[binary-encounter-Bethe (BEB) theory on Hartree-Fock orbitals with an ωB97M-V threshold] gaseous BiPh, name: phenylbismuth (remark: not checked against measurements): total electron-impact ionization cross section Q_ion(50 eV) = 16.9 Å², total electron-impact ionization cross section Q_ion(70 eV) = 17.3 Å², total electron-impact ionization cross section Q_ion(100 eV) = 16.4 Å², total electron-impact ionization cross section Q_ion(200 eV) = 12.6 Å², total electron-impact ionization cross section Q_ion(500 eV) = 7.20 Å², total electron-impact ionization cross section Q_ion(1000 eV) = 4.32 Å²
[optB88-vdW//rev-vdW-DF2] the reaction CH3C(CH2)CH3* → CH3C(CH)CH3* + H* on Ru(0001) (remark: not checked against measurements): ΔrE for separately adsorbed species = -0.31 eV
[HSE06 on r2SCAN geometries] amorphous InGaZnO_x (In/Ga/Zn molar ratio 3/1/2), O atom (bonded to 2 In and 2 Ga; 2.99 Å from the defect) at interstitial H (charge -1; as H on metal; nearest metals Zn at 1.6 Å, In at 2.1 Å, Zn at 2.6 Å, Zn at 2.7 Å and Zn at 3.1 Å) (remark: such values missed their lab check; a learned potential made the glass; usually not the lowest form at this charge): electric quadrupole coupling constant C_Q of the O-17 nucleus = 3.16 MHz
[ωB97M-V//r2SCAN+rVV10 with a CCSD(T) cluster correction] β-Si3N4(0001) substrate with reactive-site densities of 6.0 NH2/nm² and 6.0 NH/nm², reaction N-H* + N-SiH(NMe2)2* → (N)2SiH(NMe2)* + HNMe2 (later ligand exchange; following N-H* + SiH(NMe2)3 → N-SiH(NMe2)2* + HNMe2; the grafted Si is bonded to one NH of the surface), A = 1.50 nm² per surface cell (remark: r2SCAN+rVV10 missed its lab check on barriers; a lower path may exist; may be largely strain): activation energy Ea = 2.42 eV, reverse barrier from an intermediate = 1.37 eV, Ea,overall incl. desorption (largest energy increase from any state to a later one) = 2.42 eV
[r2SCAN + T-matrix and Boltzmann transport] diamond cubic Si in Fd-3m, interstitial Ti, charge +1, 3 unpaired electrons, no free-carrier scattering, 1e20 defects/cm³ (remark: this method missed its lab check on dopants that give free carriers; leaves out scattering by the defect's spin or reorientation): lattice thermal conductivity at 300 K with a boundary scattering length of 20 nm = 13.4 W/mK, lattice thermal conductivity at 300 K with a boundary scattering length of 100 nm = 27.1 W/mK, lattice thermal conductivity at 300 K with a boundary scattering length of 1000 nm = 48.8 W/mK
[HSE06 on r2SCAN geometries] β-Ga2O3 (C2/m) with Mo on 8.33% of the Ga sites (3.2×10²¹ cm⁻³), periodic array of neutral dopants, site beside 6 O, at the undoped r2SCAN lattice, no spin-orbit coupling (remark: not checked against measurements): electron–dopant scattering potential (rms matrix element × cell volume) for states 0.87 Å⁻¹ apart and 1.74 eV from the band edge = 23 eV Å³
[HISS] interstitial O in amorphous InGaZnO4 (cooling rate of 270 × 10¹² K/s), at a site where it rests at charge 0 as a peroxide ion, with O bonded to In at 2.18 Å, In at 2.21 Å, and O bonded to In at 2.11 Å (remark: a learned potential made the glass; not checked against measurements, and a related check on crystals missed; a single hole may be bound too weakly; one site in one model): (0/1-) level's depth below the conduction band minimum = 0.40 eV, (1-/2-) level's depth below the conduction band minimum = 1.92 eV, (0/1-) level relative to the valence band maximum = 3.17 eV, (1-/2-) level relative to the valence band maximum = 1.65 eV
[transition-state theory on optB88-vdW//r2SCAN+rVV10] methylated amorphous SiO2 (a model of SiOCH), with 2.8 Si-CH3 and 1.4 OH per nm², reaction O-H* + SiMe2(tBu)(NMe2) → O-SiMe2(tBu)* + HNMe2 (SiMe2(tBu)(NMe2) = (tert-butyl)(dimethylamino)dimethylsilane), 1.45 nm² cell, gas at 10 Pa (remark: not checked against measurements; one patch of a glass that a learned potential made; the slab may have a lower form): log10 k in s⁻¹ for the product desorption step at 250 °C = 11.8
[PW6B95-D3(BJ)//ωB97X-D3(BJ)] gas-phase abstraction Ir(MeCp)(cod) + H → Ir(cyclo[CH2CH2CHCHCH2CHCHCH])(MeCp) + H2, cod: 1,5-cyclooctadiene (remark: the same calculation in ωB97M-V missed its lab check on activation energies): H(TS) − H(separated reactants) at 298 K on the doublet (S = 1/2) surface = 4.5 kJ/mol
[scalar-relativistic CCSD(T)] isolated neutral Ne–Cl atom pair, lowest state found, referenced to the free atoms (remark: not checked against measurements; less sure, as one determinant describes the pair poorly): interatomic potential energy U(r) at r = 0.35 Å = 1117.3 eV
[dielectric-dependent range-separated hybrid r2SCAN] substitutional In on the Si site in freestanding MoSi2N4 monolayer (remark: a carrier spreads over the cell; such values missed their lab check): (0/1-) level relative to the valence band maximum = 0.79 eV, (0/1-) level's depth below the conduction band minimum = 2.06 eV, charge-state transition energy E(0/-1) on the absolute vacuum scale = -5.24 eV
[ωB97M-V/SMD//B3LYP-D4] first transition state in the aqueous cleavage of the Mo-O bond of MoO2(OH)-OMoO2OH (a cluster model of MoO3) by HO2⁻ (keeping its O-O bond), 3 further explicit waters, etchant at 1 mol/L, a path on which the metal first binds the new group; at this point: Mo-O forms (remark: the vibrations don't confirm a saddle): bond order (Wiberg) of the Mo–O linkage to the departing fragment = 0.80, IAO charge on the central Mo atom = 1.93 e, charge of the departing O atom in the intrinsic atomic orbital basis = -0.83 e, Wiberg bond index (WBI) for the incipient Mo–O bond = 0.03
[r2SCAN+rVV10] amorphous HfO2 with 6.7 OH per nm², reaction HfCl4 → HfCl3* + Cl* at a full inhibitor layer of ethanethiol (bound by EtSH + OH* → C2H5S* + H2O; 3.3 per nm²), 1.19 nm² cell (remark: one patch of a glass that a learned potential made): net Bader charge of the reacting O atom at the TS = -1.31 e, net Bader charge of the reacting Cl atom at the TS = -0.70 e
[r2SCAN on PBEsol geometries] Cu in Fm-3m, H atoms dispersed at random in the lattice interstices, 2.9 defects per 100 lattice sites: rough proportion of the projected density of states (PDOS) at the Fermi energy due to copper = 100 %, rough proportion of the projected density of states (PDOS) at the Fermi energy due to hydrogen = 0.0 %
[rev-vdW-DF2] adsorbed CO on the (321) surface of molybdenum, in-plane cell area 1.11 nm²: work function at an adsorbate density of 0.9 nm⁻² = 4.61 eV, mean Bader partial charge summed over each adsorbate, at 0.9 adsorbates per square nanometer = -1.12 e, work function at an adsorbate density of 5.4 nm⁻² = 5.45 eV, mean Bader partial charge summed over each adsorbate, at 5.4 adsorbates per square nanometer = -1.11 e, work function at an adsorbate density of 7.2 nm⁻² = 5.71 eV, mean Bader partial charge summed over each adsorbate, at 7.2 adsorbates per square nanometer = -0.92 e
[r2SCAN meta-GGA] O vacancy with added H near the interface of SiO2 on the polar faces of 4H-SiC, 0.9 Å into a-SiO2 from interface 1 (a-SiO2 on Si-face (0001) 4H-SiC) (remark: one site in one model; not checked against measurements): binding energy (positive if bound) relative to interstitial H 4.1 Å into the amorphous SiO2 (Fermi level at the VBM of 4H-SiC) = 1.09 eV
[RPBE on rescaled r2SCAN geometries] RuAl in Pm-3m, self-supporting film (orientation (110), thickness 0.63 nm), 3 layers of atoms, upper face decorated with ordered hydrogen adatoms at an areal density of 7.9 nm⁻² (remark: functionals differ widely on its moments): highest atom-resolved magnetic moment = 0.00 Bohr magnetons
[HSE06 hybrid DFT] amorphous In-Zn-O (In:Zn = 2:1) containing one interstitial O2 molecule, at a site beside a void where it rests at charge 0 as a triplet O2 molecule, with O bonded to Zn at 2.20 Å, and O bonded to Zn at 2.22 Å (remark: a learned potential made the glass; not checked against measurements, and a related check on crystals missed; one site in one model; includes a lasting rearrangement of the glass): effective correlation energy U_eff = 0.06 eV
[transition-state theory on RPBE//r2SCAN+rVV10] fluorinated anatase TiO2(101) at 10.3 F/nm², ligand transfer F* + SiCl2(CH3)2 → Cl* + SiFCl(CH3)2, which hands Cl to a top Ti atom (originally bonded to 4 O and 2 F), surface area of 1.16 nm² per cell (remark: r2SCAN+rVV10 missed its lab check on barriers): log10 of the reaction rate per free site (s⁻¹) from the gas at 1 Torr and 150 °C = -24.4, log10 of the reaction rate per free site (s⁻¹) from the gas at 1 Torr and 250 °C = -19.7, log10 of the reaction rate per free site (s⁻¹) from the gas at 1 Torr and 350 °C = -16.4
[HSE06 ΔSCF] amorphous Al2O3 on amorphous In3GaZn2O8, O atom (bonded to 1 H at 1.02 Å and 2 In at 2.09 to 2.29 Å; bonded to the added H; 0.9 Å into the amorphous In3GaZn2O8 from the interface) at an O vacancy with added 2 H (charge +4; 2.0 Å into the amorphous In3GaZn2O8 from the interface) in a stack (remark: atoms' shifts narrowly missed their lab check; one small model of the interface; includes a wider rearrangement of the stack; the passivant doesn't stay bonded at the defect): O 1s binding energy shift with respect to the same atom without the defect = 2.57 eV
[RPBE//rev-vdW-DF2] adlayer of MeCp on Al/Sc-terminated Al3Sc(111), in-plane cell area 1.16 nm² (remark: not checked against measurements; the surface itself rearranges): average formation energy per adsorbate with respect to CH4 and H2 gases, 3.4 adsorbates/nm² = 7.43 eV
[r2SCAN on HSE06 geometries] α-Al2O3 in R-3c, interstitial N, charge +2, spin 1/2, about C1 symmetry, nucleus: O with 4 Al at 1.87 to 1.93 Å, 2.28 Å from the atom with the most spin (remark: a lower, rearranged state exists): Voronoi spin population of the atom = 0.037 electrons
[HSE06 hybrid DFT] 3C-SiC in F-43m, La on C's site, with the pure elements as reservoirs (remark: an unsure finite-size correction; a hybrid suits this metal reservoir poorly; not checked against measurements): formation energy in the +5 charge state with the Fermi level at the valence band maximum = 6.87 eV
[rev-vdW-DF2] the reaction AlBr* → Al* + Br* on Al-terminated γ-TiAl(110) (remark: this method missed its lab check): reaction barrier measured from the adsorbed reactant = 0.87 eV, apparent activation barrier, referenced to the gas-phase reactant = -1.50 eV